Calculated properties

trigonal tellurium / PET-MAD-S 1.6 (machine-learned potential) (remark: doubtful: it includes the strain energy of another functional's geometry) / energy relative to the P3121 structure -0.81 meV/atom
platinum dibismuthide (space group I4/mmm), (001) biaxial strain, ε = -1% / PBE+D3(BJ) / strain normal to the (001) plane 1.125 %
TaWS4 (space group P-6m2) / DFT (LDA) (remark: doubtful: it includes the strain energy of another functional's geometry) / energy of formation -1.11 eV per atom
HfSSe (space group P-3m1), P-3m1 site ordering, fraction of unlike pairs = 38% / r2SCAN+D3(BJ) / density 6.783 g/cm³ / mean distance to the nearest neighbour 2.588 Å / lattice constant a 3.683 Å / lattice constant c 24.14 Å
RuPtNi2Al4 (space group R-3m) / WC / computed band gap 0.00 eV
Ga2TeS (space group R-3m), +1% biaxial strain in the (10-10) plane / DFT-r2SCAN / strain normal to the (10-10) plane -0.930 %
ordered Ge0.75Si0.25O2 (space group Immm), uniaxially strained by -3.6% along [100] / DFT-PBE / volume 9.2 Å³ per atom
TaNbW2 (space group C2/m), C2/m order with 67% unlike pairs / PET-MAD-S 1.6 (machine-learned potential) / bulk modulus 180 GPa
cubic barium titanium oxide, (001) biaxial strain, ε = +1% / WC / energy relative to the unstrained cell 2.741 meV/atom / mean in-plane stress, positive in tension 3.433 GPa
ordered Ta0.5Nb0.5As0.375P0.625 (space group Pm), uniaxially strained by -0.8% along [100] / WC / density of states within about 0.4 eV of the Fermi level 0.237 states/eV per atom
MnFe2 (space group Cmmm) / MEAM (force field) / lowest optical phonon at the zone centre (negative if imaginary) 113.3 cm⁻¹
cubic LiWO3 (space group Pm-3m) / DFT-PBEsol / density 6.862 g/cm³ / mean distance to the nearest neighbour 2.093 Å / lattice constant a 3.866 Å / mean distance from the Li site to its 12 nearest neighbours 2.734 Å
Ag5LiF6 (space group P-3m1) / DFT-PBEsol (remark: doubtful) / density of states within about 0.4 eV of the Fermi level 0.093 states/eV per atom
neighborite (sodium magnesium trifluoride), uniaxially strained by +4.5% along [100] / DFT-PBEsol / mean electron mass 0.54 electron masses
mercury dichloride, atomically thin sheet / HSE06@PBE / computed smallest direct gap 3.818 eV
PtCo3Ge2Si2 (space group Pm), at 12 gigapascals / DFT (LDA) (remark: doubtful: the average over energy may be far from the value at the Fermi level itself, and can even change the other way) / density of states within about 0.2 eV of the Fermi level 0.361 states/eV per atom